{"compound": "Sr2PdPtSb2", "space_group": "Pc, no. 7", "system": "at the lattice parameters of Sr2PdPtAs2", "method": "MACE-MPA-0 (machine-learned potential)", "lowest zone-center optical phonon frequency (negative if imaginary) [cm⁻¹]": 38.14}
{"compound": "Ca4Al3GaAs4O4", "space_group": "P1", "method": "GGA-PBEsol", "lowest zone-center optical phonon frequency (negative if imaginary) [cm⁻¹]": 43.69, "direction-averaged optical dielectric constant": 7.135, "direction-averaged n(0)": 2.671}
{"compound": "Cs2AgInCl6 double perovskite", "space_group": "Fm-3m, no. 225", "method": "GGA-PBEsol", "lowest zone-center optical phonon frequency (negative if imaginary) [cm⁻¹]": 35.99, "optical anisotropy Δn (ne − no)": 0.000}
{"compound": "Zr2Pb2CGe3", "space_group": "Pmm2, no. 25", "method": "r²SCAN", "lowest zone-center optical phonon frequency (negative if imaginary) [cm⁻¹]": -100.7}
{"compound": "HgCN2", "space_group": "P21/c", "system": "-1.5% biaxial strain in the (010) plane", "method": "r²SCAN+rVV10", "lowest zone-center optical phonon frequency (negative if imaginary) [cm⁻¹]": 30.66}
{"compound": "ordered Ge0.25Si0.75", "space_group": "P2/m, no. 10", "system": "(010) biaxial strain, ε∥ = -1.5%, ε⊥ = 0", "method": "Tersoff (force field)", "lowest zone-center optical phonon frequency (negative if imaginary) [cm⁻¹]": 132.3}
{"compound": "Cr3Ga", "space_group": "Fm-3m, no. 225", "method": "GGA-PBEsol", "lowest zone-center optical phonon frequency (negative if imaginary) [cm⁻¹]": 177.7}
{"compound": "Y2ScRh3Ni3In3", "space_group": "Imm2", "method": "GGA-PBEsol", "lowest zone-center optical phonon frequency (negative if imaginary) [cm⁻¹]": 56.33}
{"compound": "YAgF4", "space_group": "P4/mmm", "method": "PET-MAD-S 1.6 (machine-learned potential)", "lowest zone-center optical phonon frequency (negative if imaginary) [cm⁻¹]": 97.71}
{"compound": "ordered CuGa0.5Al0.5Se2", "space_group": "I-42m, no. 121", "method": "GGA-PBEsol", "lowest zone-center optical phonon frequency (negative if imaginary) [cm⁻¹]": 64.17}
{"compound": "TaNbN", "space_group": "P4/nmm", "method": "DFT-LDA", "lowest zone-center optical phonon frequency (negative if imaginary) [cm⁻¹]": 102.0}
{"compound": "ordered SiSbTe0.5Se2.5", "space_group": "P1, no. 1", "system": "external pressure of 1 GPa", "method": "rVV10", "lowest zone-center optical phonon frequency (negative if imaginary) [cm⁻¹]": 37.67}